DFT (r2SCAN) gives the (011) CrB4 surface (Immm, no. 71) (B termination above B) an E_vac − E_F of 5.47 eV. DFT (r2SCAN) gives the (111) surface of FeNi2Rh (P4/mmm) (ending in FeNi2Rh over FeNi2Rh) an E_vac − E_F of 4.80 eV. DFT (r2SCAN) gives the (100) surface of CuAg5 (P4/mmm) (ending in CuAg2 over 3 Ag) an E_vac − E_F of 4.17 eV. DFT (r2SCAN) gives the (100) Eu2Ge surface (Pnma, no. 62) (Eu termination above Eu) an E_vac − E_F of 2.53 eV. DFT (r2SCAN) predicts that the (01-11) surface of Co2GaGe2 (P-3m1) (ending in Ge over Co) has an E_vac − E_F of 4.62 eV. DFT (r2SCAN) gives the (110) marcasite-type FeP2 surface (P termination above P and 2 Fe) an E_vac − E_F of 4.84 eV. DFT (r2SCAN) gives the (011) ordered Hf0.5Zr0.5AsTe surface (Imm2, no. 44) (Te termination above As and Hf) an E_vac − E_F of 5.11 eV. DFT (r2SCAN) predicts that the (311) thiospinel CuV2S4 surface (2 S (out of 3 S) termination above S) has an E_vac − E_F of 5.51 eV.